DFT results

LAK on r2SCAN geometries predicts that an O atom (bonded to 2 In and 1 Ga; to 2 In, 1 Ga and 1 Zn without the defect; 3.88 Å from the defect) at interstitial H (charge -1; as a hydroxyl; nearest metals Zn at 2.4 Å, In at 2.6 Å, In at 2.6 Å, Zn at 2.8 Å and In at 3.2 Å) in amorphous InGaZnO$_4$ (remark: such values missed their lab check; a learned potential made the glass; it may ionize in a larger cell; metals trap two of the electrons, and in HSE06 such forms are almost never as stable as charge +1; includes a lasting rearrangement of the glass) has a quadrupole coupling C_Q of ¹⁷O of 4.83 MHz.